Computed values

Calculations on CCHC(C)CH(C)O* → CCHC(C)CHC* + O* on Ru(10-11) with optB88-vdW//rev-vdW-DF2 (remark: the same calculation in rev-vdW-DF2 missed its lab check) yield an activation barrier relative to the adsorbed reactant of 0.22 eV.

Calculations on the reaction CHCHC(O)CHCCHC* → CCHCCHCO* + C2H2* on Ni(111) with optB88-vdW//rev-vdW-DF2 (remark: the same calculation in rev-vdW-DF2 missed its lab check) yield an activation barrier relative to the adsorbed reactant of 0.62 eV.

Calculations on the dissociation of adsorbed PF into adsorbed F and P on Si-terminated NiSi$_{2}$(111) with RPBE//rev-vdW-DF2 yield an activation barrier relative to the adsorbed reactant of 0.46 eV.

With r2SCAN+rVV10//rev-vdW-DF2, we obtain for SiH$_{4}$* dissociation to SiH$_{3}$* + H* on O/Mo(110) with 8.0 O atoms/nm² (1.12 nm² cell) (remark: the same calculation in rev-vdW-DF2 missed its lab check on clean surfaces' barriers; the layer rearranges into a higher form than its reference, and a lower one may exist; an adsorbed state may be short-lived; it may split as it lands; the top lies below the separated reactants or products) an activation barrier relative to the adsorbed reactant of 0.02 eV.

With RPBE//rev-vdW-DF2, we obtain for the surface step SiCl(ads) → Cl(ads) + Si(ads) on Mo$_{5}$Si$_{3}$(110) with Si termination (remark: the saddle is mainly another motion than the bond's breaking) an activation barrier relative to the adsorbed reactant of 0.93 eV.

Calculations on the splitting of adsorbed MoOBr$_{4}$ into adsorbed MoBr$_{4}$ and one oxygen adatom on the silicon-terminated (10-11) plane of hexagonal MoSi$_{2}$ with rev-vdW-DF2 (remark: this method missed its lab check; the surface itself rearranges; only an estimate, as no saddle converged; further bonds break past the saddle) yield an activation barrier relative to the adsorbed reactant of 0.40 eV.

With RPBE//rev-vdW-DF2, we obtain for the reaction Ir(CH3C(O)CC(CH3)O)(acac)2* → Ir(acac)2* + CH3C(O)CC(CH3)O* on Ir(111) (acac: acetylacetonate) an activation barrier relative to the adsorbed reactant of 0.49 eV.

With rev-vdW-DF2, we obtain for the reaction Al(N(CH3)2)2(CH3)* → Al(N(CH3)2)(CH3)* + N(CH3)2* on Al-terminated Al3Ta(110) (remark: this method missed its lab check) an activation barrier relative to the adsorbed reactant of 0.86 eV and a transition-state energy relative to the gas-phase reactant of -2.02 eV.

With optB88-vdW//rev-vdW-DF2, we obtain for the reaction COOH* → CO2* + H* on Al/Rh-terminated RhAl(110) (remark: the same calculation in rev-vdW-DF2 missed its lab check) an activation barrier relative to the adsorbed reactant of 1.09 eV.

With r2SCAN+rVV10//rev-vdW-DF2, we obtain for the reaction Ni(CH2CHCH)(Cp)* → Ni(Cp)* + CH2CHCH* on Ni/Si-terminated NiSi(111) (remark: the same calculation in rev-vdW-DF2 missed its lab check) an activation barrier relative to the adsorbed reactant of 0.52 eV.

Calculations on the reaction Al(CH3CH(CH2)CH3)(EtCp)* → Al(EtCp)* + CH3CH(CH2)CH3* on Al/Ni-terminated NiAl(110) with optB88-vdW//rev-vdW-DF2 (remark: the same calculation in rev-vdW-DF2 missed its lab check) yield an activation barrier relative to the adsorbed reactant of 0.39 eV.

Calculations on the reaction Al(CH3CH(CH2)CH3)3Cl* → Al(CH3CH(CH2)CH3)3* + Cl* on Al-terminated γ-TiAl(110) with optB88-vdW//rev-vdW-DF2 (remark: the same calculation in rev-vdW-DF2 missed its lab check) yield an activation barrier relative to the adsorbed reactant of 0.68 eV.